Computed values

Task: estimate the HSE06-D3(BJ)//r²SCAN+rVV10 result for the reaction [C4H11O3Si]* + Mo(CO)6 → [C4H11O3Si]Mo(CO)5* + CO at a full inhibitor layer of butyltrihydroxysilane (bound by Si(nBu)(OH)3 + OH* → SiC4H11O3* + H2O; 3.6 per nm²), less one molecule per cell, on amorphous Al2O3 with 7.2 OH per nm² (1.11 nm² cell) (remark: not checked against measurements; one patch of a glass that a learned potential made; the reference layer relaxed to a lower form; the slab has a lower form).
Answer: transition-state energy relative to the separated reactants 0.63 eV, ΔE‡ (from the adsorbed state) 1.41 eV, reaction energy to the adsorbed products, relative to the separated reactants 0.09 eV and reaction energy including product desorption, relative to the separated reactants 0.27 eV

Q: What does r²SCAN+rVV10 give for the reaction Si-C + H2O → Si-OH + H-C of one molecule with one Si-C bond in a-SiCN:H with 39 at.% H (modeled as Si36N22C28H54) (1.92 Å bond selected for a low-energy activated complex, first shell of 2 N and 2 C for the attacked Si, 1 H and 3 Si for the leaving C, Si–C–neighbor angles 93°, 102°, 146°) (remark: barely checked against measurements; the glass is a bond-switching model; probably about 0.2 eV too low, to judge by coupled cluster on molecules)?
A: The ETS (vs. free gas + empty glass) is 0.51 eV and the ETS − E(lowest state of the molecule beside the bond) is 0.93 eV.

Q: What does PBE0-D3(BJ) on r²SCAN+rVV10 geometries give for the reaction Si-CH3 + HCl → Si-Cl + CH4 of one molecule with one Si-CH3 bond in organosilicate glass (SiCOH) with one methyl group to each Si (modelled as Si22C22O33H66) (at one 1.85 Å bond picked for a low transition state, with the attacked Si bonded to 2 O and 2 C, and the leaving C to 3 H and 1 Si at angles of 111°, 111° and 113° to the bond) (remark: barely checked against measurements; the glass is a bond-switching model; probably about 0.2 eV too low, to judge by coupled cluster on molecules)?
A: The ETS (vs. free gas + empty glass) is 1.25 eV and the ETS − E(lowest state of the molecule beside the bond) is 1.59 eV.

Task: estimate the rev-vdW-DF2//r²SCAN+rVV10 result for the reaction [C4H9S]* + MoO2Cl2 → Cl* + [C4H9S]MoO2Cl at a full inhibitor layer of butanethiol (bound by BuSH → C4H9S* + H*; 0.8 per nm²) on bare amorphous HfO2 (1.19 nm² cell) (remark: not checked against measurements; an unconfirmed saddle; one patch of a glass that a learned potential made).
Answer: transition-state energy relative to the separated reactants -0.90 eV and ΔE‡ (from the adsorbed state) 1.19 eV

Task: estimate the optB88-vdW//r²SCAN+rVV10 result for the reaction N-H* + Ti(NMe2)4 → N-Ti(NMe2)3* + HNMe2 (Ti(NMe2)4 = tetrakis(dimethylamido)titanium) at a full inhibitor layer of acetic acid (bound by AcOH + NH2* → C2H3O2* + NH3; 4.3 per nm²), less one molecule per cell, on amorphous Si3N4 with 4.3 NH2 and 4.3 NH per nm² (1.16 nm² cell) (remark: not checked against measurements; from a constrained structure, not a true saddle; its edge-sharing tetrahedra may be unusually reactive; one patch of a glass that a learned potential made; the slab has a lower form).
Answer: transition-state energy relative to the separated reactants -0.14 eV, ΔE‡ (from the adsorbed state) 0.94 eV and shift of the transition-state energy by the inhibitor, inhibited less uninhibited surface, each at its best site 0.45 eV

Q: What does optB88-vdW//r²SCAN+rVV10 give for the reaction MoO2Cl2 → MoOCl2* + O* at a full inhibitor layer of acetic acid (bound by AcOH → C2H3O* + O* + ½ H2; 3.9 per nm²) on clean Mo(110) (simulation cell cross-section 1.54 nm²) (remark: not checked against measurements; its electronic state is in doubt)?
A: The transition-state energy relative to the separated reactants is -1.82 eV, the ΔE‡ (from the adsorbed state) is 0.07 eV and the shift of the transition-state energy by the inhibitor, inhibited less uninhibited surface, each at its best site is 2.81 eV.

Task: estimate the optB88-vdW//r²SCAN+rVV10 result for the reaction HfCp(NMe2)3 → C11H22HfN3* + H* (by C-H scission; HfCp(NMe2)3 = (cyclopentadienyl)tris(dimethylamido)hafnium) at a full inhibitor layer of trimethoxy(phenyl)silane (bound by SiPh(OMe)3 → SiC9H13O3* + ½ H2; 1.3 per nm²), less one molecule per cell, on clean W(110) (simulation cell cross-section 1.48 nm²) (remark: not checked against measurements; an unconfirmed saddle).
Answer: transition-state energy relative to the separated reactants -1.02 eV, ΔE‡ (from the adsorbed state) 0.56 eV and shift of the transition-state energy by the inhibitor, inhibited less uninhibited surface, each at its best site 1.50 eV

Task: estimate the optB88-vdW//r²SCAN+rVV10 result for the reaction O-H* + Ru(EtCp)2 → O-Ru(EtCp)* + EtCpH (Ru(EtCp)2 = bis(ethylcyclopentadienyl)ruthenium) at a full inhibitor layer of methanesulfonic acid (bound by MeSO3H + OH* → CH3SO3* + H2O; 0.7 per nm²) on methyl-terminated amorphous SiO2 with residual OH (2.8 Si-CH3 and 1.4 OH per nm²), a model of SiOCH (simulation cell cross-section 1.45 nm²) (remark: not checked against measurements; one patch of a glass that a learned potential made; the slab may have a lower form).
Answer: transition-state energy relative to the separated reactants 1.37 eV, ΔE‡ (from the adsorbed state) 2.24 eV, shift of the transition-state energy by the inhibitor, inhibited less uninhibited surface, each at its best site 0.56 eV, reaction energy to the adsorbed products, relative to the separated reactants 0.56 eV and reaction energy including product desorption, relative to the separated reactants 1.99 eV